First-principles data

- Ac(111)/Y2C(0001) interface: r2SCAN+rVV10 ideal work of separation (W_sep) 1.56 J m-2, shortest film–substrate distance 3.76 Å, work function difference (Ac minus Y2C) -0.906 eV
- Na2S(110)/Mg2GeO4(110) interface: r2SCAN+rVV10 ideal work of separation (W_sep) 1.29 J m-2, shortest film–substrate distance 2.18 Å, interface dipole barrier -0.668 eV
- Ti6O(10-10)/Mg(10-10) interface: r2SCAN+rVV10 ideal work of separation (W_sep) 2.58 J m-2, shortest film–substrate distance 2.13 Å, work function difference (Ti6O minus Mg) -0.338 eV
- AgAlO2(10-10)/InP(110) interface: r2SCAN+rVV10 ideal work of separation (W_sep) 0.759 J m-2, shortest film–substrate distance 2.21 Å, interface dipole barrier -0.325 eV
- ZnIn2Te4(100)/LiI(100) interface: r2SCAN+rVV10 ideal work of separation (W_sep) 0.165 J m-2, shortest film–substrate distance 3.12 Å, interface dipole barrier 0.0184 eV
- Im-3m Na(110) on Cmcm Nb2B3(111): r2SCAN+rVV10 ideal work of separation (W_sep) 1.31 J m-2, shortest film–substrate distance 2.62 Å, work function difference (Na minus Nb2B3) -1.36 eV
- Pd3Sn(111)/BaS3(001) interface: r2SCAN+rVV10 (remark: this method failed a lab check: work of separation) ideal work of separation (W_sep) 1.27 J m-2
- La2TiO5(001)/tetragonal BaTiO3(110) interface: r2SCAN+rVV10 ideal work of separation (W_sep) 1.63 J m-2, shortest film–substrate distance 1.91 Å, interface dipole barrier -1.37 eV
- HfN(100)/CuBSe2(101) interface: r2SCAN+rVV10 (remark: this method failed a lab check: work of separation) ideal work of separation (W_sep) 1.49 J m-2
- CuBSe2(110)/Ge2Sb2Te5(0001) interface: r2SCAN+rVV10 ideal work of separation (W_sep) 0.256 J m-2, shortest film–substrate distance 3.49 Å, interface dipole barrier -0.0572 eV
- Sb2Se3(100)/MgSiAs2(101) interface: r2SCAN+rVV10 ideal work of separation (W_sep) 0.396 J m-2, shortest film–substrate distance 2.40 Å, interface dipole barrier -0.428 eV
- CaTe(100)/Y2Ti2O7(100) interface: r2SCAN+rVV10 ideal work of separation (W_sep) 0.717 J m-2, shortest film–substrate distance 2.11 Å, interface dipole barrier -0.559 eV
- Pm-3m LaCd(110) on P63/mmc Mg(0001), fit 2: r2SCAN+rVV10 ideal work of separation (W_sep) 1.45 J m-2, shortest film–substrate distance 2.95 Å, work function difference (LaCd minus Mg) -0.645 eV
- Na2S(110)/CdTe(110) interface: r2SCAN+rVV10 ideal work of separation (W_sep) 0.800 J m-2, shortest film–substrate distance 2.60 Å, interface dipole barrier -1.57 eV
- Fd-3m LaMg2(111) on Fd-3m LaRu2(111): r2SCAN+rVV10 ideal work of separation (W_sep) 2.51 J m-2, shortest film–substrate distance 2.28 Å, work function difference (LaMg2 minus LaRu2) 0.307 eV
- Ag(111)/Ag2BaS2(0001) interface: r2SCAN+rVV10 (remark: this method failed a lab check: work of separation) ideal work of separation (W_sep) 1.14 J m-2
- FeNi(101)/Y6WO12(10-11) interface: r2SCAN+rVV10 (remark: this method failed a lab check: work of separation) ideal work of separation (W_sep) 1.76 J m-2
- Sb(0001)/BiGaO3(001) interface: r2SCAN+rVV10 (remark: this method failed a lab check: work of separation) ideal work of separation (W_sep) 0.373 J m-2
- Pm-3m NbRh3(110) on R-3m SnSb2Te4(0001): r2SCAN+rVV10 (remark: this method failed a lab check: work of separation) ideal work of separation (W_sep) 2.85 J m-2
- Cmcm InBr(010) on P42/mnm TiO2(100): r2SCAN+rVV10 ideal work of separation (W_sep) 0.299 J m-2, shortest film–substrate distance 2.86 Å, interface dipole barrier -0.796 eV
- CuInTe2(110)/AgAlTe2(110) interface: r2SCAN+rVV10 ideal work of separation (W_sep) 0.890 J m-2, shortest film–substrate distance 2.60 Å, interface dipole barrier -0.0733 eV
- Ba2PdF6(100)/Ge(100) interface: r2SCAN+rVV10 ideal work of separation (W_sep) 0.870 J m-2, shortest film–substrate distance 1.92 Å, interface dipole barrier 0.00546 eV
- LiGa(110)/ZnSnSb2(100) interface, coincidence cell 2: r2SCAN+rVV10 (remark: this method failed a lab check: work of separation) ideal work of separation (W_sep) 1.01 J m-2
- Pbam PbZrO3(001) on Pm-3m BaZrO3(100): r2SCAN+rVV10 ideal work of separation (W_sep) 2.72 J m-2, shortest film–substrate distance 2.09 Å, interface dipole barrier 1.62 eV
- GaP(110)/BaS(100) interface: r2SCAN+rVV10 ideal work of separation (W_sep) 0.383 J m-2, shortest film–substrate distance 2.35 Å, interface dipole barrier 1.21 eV
- YCuS2(100)/AlInAs2(100) [zincblende (110)] interface: r2SCAN+rVV10 ideal work of separation (W_sep) 0.448 J m-2, shortest film–substrate distance 2.29 Å, interface dipole barrier -0.291 eV
- Ta2C(01-11)/Ru(0001) interface, coincidence cell 2: r2SCAN+rVV10 ideal work of separation (W_sep) 4.58 J m-2, shortest film–substrate distance 2.28 Å, work function difference (Ta2C minus Ru) -0.621 eV
- Nb2Se3(10-1)/CaF2(111) interface: r2SCAN+rVV10 (remark: this method failed a lab check: work of separation) ideal work of separation (W_sep) 0.355 J m-2
- Na(110) in contact with BeAl2O4(100): r2SCAN+rVV10 (remark: this method failed a lab check: a work of adhesion's change between two substrates) separation work 1.35 J m-2, W_ad (capped at 2γ_metal) 0.526 J m-2, Young contact angle θ_Y 0 °
- Au(111)/CuAu3(111) interface: r2SCAN+rVV10 ideal work of separation (W_sep) 2.39 J m-2, shortest film–substrate distance 2.80 Å, work function difference (Au minus CuAu3) 0.200 eV
- Ia-3 Sc2O3(110) on Fm-3m Na2Se(110): r2SCAN+rVV10 ideal work of separation (W_sep) 1.02 J m-2, shortest film–substrate distance 2.30 Å, interface dipole barrier -0.506 eV
- P63mc MoN(10-10) on Fm-3m SrO(100): r2SCAN+rVV10 (remark: this method failed a lab check: work of separation) ideal work of separation (W_sep) 0.919 J m-2